[MACE-MPA-0 (machine-learned potential)] BeHgCdTe3 in Imm2: bulk modulus = 43 GPa
[SevenNet-l3i5 (machine-learned potential)] HgZn3STe3 in R3m, #160: bulk modulus = 43 GPa
[PBEsol] BaMgGeSe4 in P4/nbm, #125: bulk modulus = 25 GPa
[PET-OMAD-S (machine-learned potential)] ZnHg5Se4Te2 in P3m1, #156: bulk modulus = 47 GPa